Calculated properties

Within a mean-field microkinetic model on RPBE//rev-vdW-DF2 (worse than guessing on published processes), thermal ALD of Ru on Ru(0001) using RuO4 and CH3CH2OH (doses: 10 Pa for 2 s then 100 Pa for 10 s, with 5 s purges) (remark: this model missed its lab check; no growth of Ru; that may be false, as this functional puts deposition too far uphill) is found to have a net Ru deposition per ALD cycle at 100 °C of 0.00 atoms/nm².